Calculated properties

formula & symmetry & theory & calculated band-gap energy [eV] \\
\hline
Ba$_{2}$PbCl$_{6}$ & P$\bar{6}$2m & DD-RSH-CAM with spin-orbit coupling & 5.40 \\
AsS$_{3}$ & C2 & r2SCAN+rVV10 & 2.20 \\
LuVO3 & Fddd & r2SCAN+U & 1.41 \\
Zr2TiI6 & P-3m1 & r2SCAN+rVV10 & 0.00 \\
MgP$_{4}$ & P4$_{1}$2$_{1}$2 & HSE06 & 2.12 \\
CrF$_{2}$ & Pbam & r2SCAN+U & 2.85 \\
NbSBr & R3m & r2SCAN & 0.56 \\
Ni$_{2}$CoTe$_{2}$ & C2 & r2SCAN & 0.00 \\
KPt$_{2}$IrS$_{6}$ & C2/m & HSE06 & 2.16 \\
ZnTh$_{2}$TiP$_{2}$N$_{8}$ & C2 & DD-r2SCANH with spin-orbit coupling & 2.78 \\
UTaB$_{4}$ & P6/mmm & r2SCAN & 0.00 \\
NaBaGaH6 & F-43m & HSE06 & 2.18 \\